DFT results

1. ZnSiO3 (Amm2): GGA-PBEsol mean electron effective mass 0.41 electron masses
2. ordered Sc$_{0.5}$Al$_{0.5}$N (Pca2$_1$, #29): r²SCAN mean electron effective mass 0.78 electron masses
3. C$_{18}$H$_{12}$Br$_4$ (P$\bar{1}$, #2): r2SCAN+rVV10 mean electron effective mass 0.59 electron masses
4. LiTiCoSn (F$\bar{4}$3m, #216): r²SCAN mean electron effective mass 4.05 electron masses
5. Cs$_2$BaPb$_2$Te$_4$ (C2/m, #12): GGA-PBEsol mean electron effective mass 0.25 electron masses
6. NaICl$_2$ (P6$_3$/mmc, #194): HSE mean electron effective mass 0.58 electron masses
7. Cu$_3$Bi$_3$Te$_5$Se (Cm, #8): r²SCAN mean electron effective mass 0.09 electron masses
8. Pb$_3$SeO$_6$ (R$\bar{3}$, #148), with the lattice vectors of Ba$_3$SeO$_6$: SCAN+rVV10 mean electron effective mass 0.45 electron masses
9. LiAlW2O8 (P-3m1): GGA-PBEsol (remark: doubtful) mean electron effective mass 2.95 electron masses
10. Pb2SnZnS4 (Pm), at 2 GPa: HSE mean electron effective mass 0.47 electron masses
11. CsSnBiBr$_6$ (P$\bar{3}$1c, #163): DFT-LDA mean electron effective mass 0.63 electron masses
12. PbTaNO2 (P4mm): r²SCAN (remark: doubtful) mean electron effective mass 0.56 electron masses
13. Rb$_2$SI$_4$ (I4/mmm, #139), with the lattice vectors of Rb$_2$SBr$_4$: TASK mean electron effective mass 0.44 electron masses
14. Cu$_2$CaSiSSe$_3$ (Cm, #8): TASK mean electron effective mass 0.33 electron masses
15. LiC$_2$S$_2$ (C2/m, #12): BLYP+D3 mean electron effective mass 0.52 electron masses
16. BaIn$_4$O$_7$ (Pmmn, #59): r²SCAN mean electron effective mass 0.28 electron masses
17. monoclinic zirconium oxide (P2$_1$/c, #14): vdW-DF2 mean electron effective mass 2.32 electron masses
18. C8H6I4 (P-1), at 4.5 GPa: DFT-LDA mean electron effective mass 1.82 electron masses
19. AgGaO2 (Pna21), +0.5% biaxial strain in the (100) plane: r²SCAN mean electron effective mass 0.23 electron masses
20. Li$_2$BaNb$_2$O$_7$ (I4/mmm, #139): GGA-PBEsol mean electron effective mass 0.41 electron masses
21. LiBi$_2$NbO$_6$ (P2$_1$/c, #14): r2SCAN+D3(BJ) mean electron effective mass 0.70 electron masses
22. RaPtCl$_6$ (R$\bar{3}$m, #166): BEEF-vdW (remark: doubtful) mean electron effective mass 0.71 electron masses
23. Ba$_2$BiAsO$_6$ (Fm$\bar{3}$m, #225): HSE mean electron effective mass 0.31 electron masses
24. ZrGeO4 (P4/nbm), +1% biaxial strain in the (001) plane: r2SCAN+D3(BJ) (remark: doubtful) mean electron effective mass 1.78 electron masses
25. Ba$_2$CdZnO$_2$S$_2$ (P3m1, #156): r2SCAN+rVV10 mean electron effective mass 0.27 electron masses
26. Sr$_4$ZnCdSi$_4$O$_2$S$_{12}$ (P$\bar{4}$, #81): r²SCAN mean electron effective mass 0.40 electron masses
27. orthorhombic strontium tin oxide (Pnma, #62), +3.6% shear deformation between [001] and [010]: r2SCAN+D3(BJ)-ATM mean electron effective mass 0.36 electron masses
28. In3GaAl2Sb5P (Cm), on the lattice of In3GaAl2As5P: r²SCAN mean electron effective mass 0.29 electron masses
29. C8H10N14O4 (P-1): r2SCAN+D4 (remark: doubtful) mean electron effective mass 4.50 electron masses
30. Y$_6$ScGaN$_8$ (P2/m, #10): revTPSS (remark: doubtful) mean electron effective mass 0.19 electron masses
31. Ca$_6$HfS$_8$ (Fm$\bar{3}$m, #225), +1.5% uniaxial deformation along [111]: HSE mean electron effective mass 0.55 electron masses
32. ScPb$_2$TaO$_6$ (I4/m, #87): DFT-LDA mean electron effective mass 0.29 electron masses